DFT results

Compound  Space group  System  Functional  Remark  Result
Zn-V co-doped h-BN-like AlN (33.3% Zn, 16.7% V of cation sites), constrained to be planar  -  stress-free, one quasi-random Al24Zn16V8N48 cell  HSE06 on r2SCAN+rVV10 geometries  not checked against measurements  energy relative to the wurtzite phase 191.1 meV per formula unit
a free-standing (111) film of 5 cation layers cut from cubic (Fm-3m) ZrO2  -  at -3% biaxial strain, bare, held to its symmetry  r2SCAN+rVV10  the same calculation in HSE06 missed its lab check; keeps its phase only while its symmetry is held; the k-mesh can miss a band edge  ionisation energy (from the bulk band edge, mean of both faces) 7.47 eV
isolated slab with 8 metal-atom layers built from bulk ferroelectric Pca21 Hf₀.₅Zr₀.₅O₂ in the (110) orientation  -  polar axis c, Hf and Zr in alternate planes, with 1 × (O replaced by NH) on each face per 37 Å² cell  r2SCAN+rVV10  not checked against measurements  mean bond length of NH bound to 3 cations (at the surface) 2.25 Å; mean Bader charge of NH bound to 3 cations (at the surface) -1.20 e; mean bond length of O bound to 2 cations (at the surface) 2.01 Å; mean Bader charge of O bound to 2 cations (at the surface) -1.27 e; mean bond length of O bound to 3 cations (at the surface) 2.09 Å; mean Bader charge of O bound to 3 cations (at the surface) -1.32 e
hcp Co  P63/mmc  Sb on Co's site  RPBE  this method missed its lab check  relaxation volume 8.8 Å³; slope of the formation energy with tensile biaxial strain in the (001) plane -146 meV/%; slope of the formation energy with tensile strain under uniaxial stress along [100] -41 meV/%
a single Bi adatom on bare AlN(10-10)  -  unreacted with the surface  HSE06+D3(BJ)//r2SCAN+rVV10  the same calculation in r2SCAN+rVV10 missed its lab check  binding energy against the free atom (positive if bound) 2.31 eV
removal of one neutral CO fragment from the free W(CO)(NO)⁻ ion to leave W(NO)⁻  -  -  ωB97M-V//ωB97X-D3(BJ)  not checked against measurements; spin-contaminated; a ground state's spin is unsure  dissociation energy at 0 K 1.44 eV
gaseous MoCl5(NHMe2)  -  name: pentachloro(dimethylamine)molybdenum  ωB97M-V//ωB97X-D3(BJ)  not checked against measurements; far from the other functionals; a ground state's spin is unsure  adiabatic ionization energy 8.89 eV
α-cristobalite SiO₂(101) surface with 4.9 single silanols/nm²  -  etch step (*O)3Si(OCH3) + HF(g) + H2O(g) → (*O)3SiF + CH3OH(g) + H2O(g) (HF replacing OCH3, with H2O as the proton's relay), 1.63 nm² cell  rev-vdW-DF2//r2SCAN+rVV10  not checked against measurements  co-adsorption energy of both molecules before reaction (negative if bound) -1.33 eV; reaction energy (from the separated reactants to the separated products) -0.13 eV; reaction energy (from the separated reactants to the separated products, at the best site found) -0.23 eV; reaction energy (from the separated reactants to the adsorbed products, before desorption) -1.12 eV; desorption energy of both gaseous products 0.99 eV
activated complex of the bimolecular gas-phase abstraction in which MoOF₄ and CH₃ react to form MoOF₃ and CH₃F  -  doublet path  ωB97X-D3(BJ)  -  Mo-F distance (breaking bond) 1.89 Å; Mo-F Mayer bond order (breaking bond) 0.70; C-F distance (forming bond) 2.12 Å; C-F Mayer bond order (forming bond) 0.15
the reaction Ta(HN(CH3)2)(N(CH3)2)(NH)* → Ta(N(CH3)2)(NH)* + HN(CH3)2* on N-terminated ε-TaN(10-11)  -  -  harmonic transition-state theory on r2SCAN+rVV10//rev-vdW-DF2  the same calculation in rev-vdW-DF2 missed its lab check on barriers  log10 of the forward rate constant in s⁻¹ (200 °C) 0.4; log10 of the forward rate constant in s⁻¹ (300 °C) 3.0; log10 of the forward rate constant in s⁻¹ (400 °C) 4.8; log10 of the backward rate constant in s⁻¹ (300 °C, per site at unit coverages) 0.3
amorphous In-Ga-Zn-O (In:Ga:Zn = 1:2:1)  -  In atom (bonded to 5 O; 3.73 Å from the defect) at an O vacancy (charge 0; the missing O was bonded to 1 Ga and 3 Zn; nearest metals Zn at 1.5 Å, Zn at 1.6 Å, Zn at 1.6 Å, Ga at 2.7 Å and In at 3.5 Å)  DFT-r2SCAN  such values missed their lab check, which had only other elements; a learned potential made the glass  quadrupole coupling C_Q of ¹¹⁵In -119 MHz; field-gradient asymmetry η 0.43
the reactant complex of the gas-phase reaction CoCp(CO) + Si(OH)(NH2)3 → CoH(OSi(NH2)3)Cp(CO)  -  triplet; second reactant: a molecular model of a silanol on nitride; surface modeled: silicon nitride  ωB97X-D3(BJ)  -  entropy at 298 K and 1 bar relative to the separated reactants -174.4 J/(mol K); Co-N distance (additional bond between the two reactants) 2.18 Å; Co-N Mayer bond order (additional bond between the two reactants) 0.34; total Hirshfeld charge on the first reactant's atoms -0.15 e; net spin population on the first reactant's atoms 1.95